{"formula": "short-circuited TaN(111)/Pca2_1-Hf0.5Zr0.5O2(001)/TaN(111) heterostructure with each electrode terminated by its N plane", "case": "8 cation planes thick, ordered alloy, rock-salt TaN strained to fit the film, abrupt single-domain model, polarization counted from cubic fluorite, polarity named as it started, at the interface that the polarization points away from", "xc": "r²SCAN+rVV10", "remark": "not checked against measurements; the film didn't stay uniform, so its phase and any polarization are only the starting ones; an electrode reconstructed; the film reconstructed here", "O(film)–Ta(electrode) contacts per unit interface area [per nm²]": 7.6, "shortest contact distance between film O and electrode Ta atoms [Å]": 1.92, "mean contact distance between the film's oxygen and the electrode's tantalum atoms [Å]": 1.97, "Hf(film)–Ta(electrode) contacts per unit interface area [per nm²]": 5.0, "shortest contact distance between film Hf and electrode Ta atoms [Å]": 3.12, "mean contact distance between the film's hafnium and the electrode's tantalum atoms [Å]": 3.66}